When LaPdAuSn (P-6m2, hexagonal) is calculated with r2SCAN, the energy of formation is -0.81 eV/atom.

When Ba6Sb3IBr2 (C2/m) is calculated with r2SCAN+rVV10, the energy of formation is -1.75 eV/atom.